First-principles data

Crystal; Space group; Theory; Remark; Highest-frequency Γ mode without LO–TO splitting [cm^-1]
Ag3PO4; No. 121; SevenNet-0 (machine-learned potential); without LO-TO splitting; 879
KLaTi2O6; No. 12; r²SCAN; without LO-TO splitting; 834
Ca2AuMg; No. 123; LDA; without LO-TO splitting; 268
CrNi3S4; No. 215; r²SCAN; without LO-TO splitting; 466
ScTi2InC; No. 123; SOGGA; without LO-TO splitting; 641
ordered In0.25Ga0.75P0.25Sb0.75; No. 38; GGA-PBEsol; without LO-TO splitting; 286
FrInO2; No. 122; HSE; without LO-TO splitting; 700
cubic antiperovskite Sr3GeO; Pm-3m; SevenNet-0 (machine-learned potential); without LO-TO splitting; 259